{"formula": "LaSr–amorphous HfO2 interface", "xc": "r2SCAN", "remark": "a learned potential made the glass; this method failed a lab check: effective work function on HfO₂", "effective work function [eV]": 3.229}
{"formula": "In3W–amorphous Al2O3 interface", "xc": "r2SCAN", "remark": "a learned potential made the glass; this method failed a lab check: effective work function on HfO₂", "effective work function [eV]": 4.040}
{"formula": "crystalline V3NbN4–amorphous ZrO2 interface", "xc": "r2SCAN", "remark": "a learned potential made the glass; this method failed its lab check", "effective work function [eV]": 3.689}
{"formula": "Ga3Cu–amorphous Al2O3 interface", "xc": "r2SCAN", "remark": "a learned potential made the glass; this method failed a lab check: effective work function on HfO₂", "effective work function [eV]": 3.860}
{"formula": "crystalline TiWN2–amorphous HfSiO4 interface", "xc": "r2SCAN", "remark": "a learned potential made the glass; this method failed its lab check", "effective work function [eV]": 3.767}
{"formula": "largely disordered AlZr–amorphous ZrO2 interface, with 7 O/nm² at the interface", "xc": "r2SCAN", "remark": "a learned potential made the glass; this method failed its lab check", "effective work function [eV]": 3.651}
{"formula": "crystalline NbRh–amorphous Al2O3 interface, with 2 O/nm² at the interface", "xc": "r2SCAN", "remark": "a learned potential made the glass; this method failed its lab check", "effective work function [eV]": 4.529}
{"formula": "largely disordered RuZr–amorphous HfSiO4 interface, with 2 O/nm² at the interface", "xc": "r2SCAN", "remark": "a learned potential made the glass; this method failed its lab check", "effective work function [eV]": 4.145}